- TaNbVN3 (P3m1, No. 156), +3.6% equibiaxial strain in (0001): revPBE (remark: doubtful) DOS near EF (about ±0.2 eV) 0.166 states/eV per atom
- MoAg (Cmmm, No. 65): PBE DOS near EF (about ±0.2 eV) 0.694 states/eV per atom, Fermi velocity averaged over the Fermi surface 5.648 10⁵ m/s
- fcc elemental iron: r2SCAN (remark: not the ground state) DOS near EF (about ±0.2 eV) 0.812 states/eV per atom, Fermi velocity averaged over the Fermi surface 4.338 10⁵ m/s, near-EF spin polarization -68.42 %, highest spin moment of any atom 2.847 Bohr magnetons [measured: ordered moment = 0.7 μB (γ (fcc), for Fe, approximate, metastable γ-Fe at low temperature)]
- fluorite-type magnesium dihydride: PBEsol DOS near EF (about ±0.2 eV) 0.084 states/eV per atom, energy relative to the rutile phase 90.10 meV per atom
- ReSSe, sheet: rSCAN DOS near EF (about ±0.2 eV) 0.709 states/eV per atom
- ordered Cd0.5Hg0.5Te (P-6m2, No. 187), 2 GPa: LDA (remark: doubtful) DOS near EF (about ±0.2 eV) 0.270 states/eV per atom
- NbSnTe4 (P3m1, No. 156): vdW-DF-cx DOS near EF (about ±0.2 eV) 0.855 states/eV per atom
- Ti2GeO3 (P-6m2, No. 187): SCAN DOS near EF (about ±0.2 eV) 0.655 states/eV per atom
- IrPt3GeSi3 (Pm): PBE DOS near EF (about ±0.2 eV) 0.244 states/eV per atom
- Nb2CGe (R-3m): LAK DOS near EF (about ±0.2 eV) 0.551 states/eV per atom, Fermi velocity averaged over the Fermi surface 5.144 10⁵ m/s
- Cu2AsBr (P3m1, No. 156), [11-20] axis strained uniaxially by -1.5%: r2SCAN DOS near EF (about ±0.2 eV) 0.294 states/eV per atom, Fermi velocity averaged over the Fermi surface 5.831 10⁵ m/s
- Ti2MoN3 (P-3m1, No. 164), 1.5 GPa: PBEsol DOS near EF (about ±0.2 eV) 0.500 states/eV per atom
- TaMoS4 (P-6m2, No. 187): LDA (VWN) DOS near EF (about ±0.2 eV) 0.395 states/eV per atom
- TiPd2Zn (P4/mmm, No. 123), +3% equibiaxial strain in (001): RPBE DOS near EF (about ±0.2 eV) 0.924 states/eV per atom, Fermi velocity averaged over the Fermi surface 2.859 10⁵ m/s, E_strain 17.66 meV per atom, average in-plane stress (σxx + σyy)/2 (tensile > 0) 6.031 GPa
- CoFe (Cmmm, No. 65), 8 GPa: PBE DOS near EF (about ±0.2 eV) 0.770 states/eV per atom, Fermi velocity averaged over the Fermi surface 4.064 10⁵ m/s, near-EF spin polarization -58.38 %, highest spin moment of any atom 2.616 Bohr magnetons [measured: Fe0.5Co0.5 (alloy) at ambient pressure: ordered moment = 2.9 μB (for Fe, neutron diffraction)]
- IrCu (P-6m2, No. 187), [1-100] axis strained uniaxially by -1.5%: PBEsol DOS near EF (about ±0.2 eV) 1.166 states/eV per atom, Fermi velocity averaged over the Fermi surface 3.072 10⁵ m/s, E_strain 3.115 meV per atom, uniaxial stress (+ tensile, − compressive) -5.280 GPa
- AgCuIn4 (I422, No. 97): PBE+D3 DOS near EF (about ±0.2 eV) 0.383 states/eV per atom
- yttrium dicarbide (YC2) (P6/mmm, No. 191), constrained to the YB2 lattice: PW91 DOS near EF (about ±0.2 eV) 0.447 states/eV per atom
- Ag5PdSn2 (Pmm2, No. 25): PBE DOS near EF (about ±0.2 eV) 0.291 states/eV per atom
- MnP-type nickel monosilicide (Pnma, No. 62), [001] axis strained uniaxially by -1.2%: PBE DOS near EF (about ±0.2 eV) 0.268 states/eV per atom, E_strain 0.564 meV per atom, uniaxial stress (+ tensile, − compressive) -1.328 GPa
- MoFeB (P-62m, No. 189), constrained to the NbFeB lattice: MS2 DOS near EF (about ±0.2 eV) 0.400 states/eV per atom, near-EF spin polarization 10.05 %
- γ′-Fe3NiN: r2SCAN DOS near EF (about ±0.2 eV) 0.644 states/eV per atom, near-EF spin polarization -77.22 %
- Ba2BiNbO6 (P4/mmm): PBE DOS near EF (about ±0.2 eV) 0.110 states/eV per atom
- ZrN (P63/mmc), +1% uniaxial strain along [0001]: PBEsol DOS near EF (about ±0.2 eV) 0.399 states/eV per atom, Fermi velocity averaged over the Fermi surface 4.525 10⁵ m/s, E_strain 2.082 meV per atom, uniaxial stress (+ tensile, − compressive) 5.105 GPa
- HfTiN2 (P-6m2), on the lattice of HfZrN2: optB88-vdW DOS near EF (about ±0.2 eV) 0.328 states/eV per atom
- PtSn4 (Ccce, No. 68), [001] axis strained uniaxially by +1.5%: MS2 DOS near EF (about ±0.2 eV) 0.301 states/eV per atom
- Hf2Nb2MoC5 (R-3m, No. 166): PBE DOS near EF (about ±0.2 eV) 0.326 states/eV per atom
- La2FeAlO6 (P4/mmm): LDA DOS near EF (about ±0.2 eV) 0.267 states/eV per atom, near-EF spin polarization -55.95 %
- NiCu5 (P4/mmm): PBE DOS near EF (about ±0.2 eV) 0.490 states/eV per atom
- NdRuO3 (Pm-3m): PBE DOS near EF (about ±0.2 eV) 1.663 states/eV per atom, near-EF spin polarization 80.56 %, highest spin moment of any atom 3.159 Bohr magnetons
- Pd4SnN4 (P-43m, No. 215): r2SCAN DOS near EF (about ±0.2 eV) 0.932 states/eV per atom
- rock-salt titanium(III) nitride (Fm-3m, No. 225), [001] axis strained uniaxially by -0.8%: PBE DOS near EF (about ±0.2 eV) 0.421 states/eV per atom, Fermi velocity averaged over the Fermi surface 7.070 10⁵ m/s, E_strain 1.113 meV per atom, uniaxial stress (+ tensile, − compressive) -4.536 GPa